Calculated properties

Crystal, Case, Theory, Remark, Electron affinity of the P+ face measured from the bulk E_C [eV], Electron affinity from the bulk CBM at the negative polar surface [eV]
a free-standing (101) film of 8 cation layers cut from polar orthorhombic (Pca21) Hf0.5Zr0.5O2, "polar axis c, Hf and Zr in alternate planes, with 1 × (F⁻ added on the positive face and O replaced by F on the negative face) per 37 Å² cell", one-shot HSE06 on r2SCAN+rVV10 orbitals and geometries, not checked against measurements; the k-mesh can miss a band edge, 2.05, 2.56